Calculated properties

formula  symmetry  system  functional  remark  ⁹¹Zr dipolar hyperfine term T (A∥ = a_iso + 2T) [MHz]
monoclinic ZrO2  P21/c  interstitial O, charge -1, spin 1/2, about C1 symmetry, nucleus: Zr with 8 O at 2.06 to 2.37 Å, 2.36 Å from the atom with the most spin  hybrid DFT (HSE06)  this charge is never the stable one; the isotropic part lacks core polarization  -0.44